DFT results

alpha-Na2PtO3 (C2/c) by HSE06 → calculated band-gap energy 3.21 eV
SrSn2As2 (R-3m) by r²SCAN+rVV10 → compression modulus 48 GPa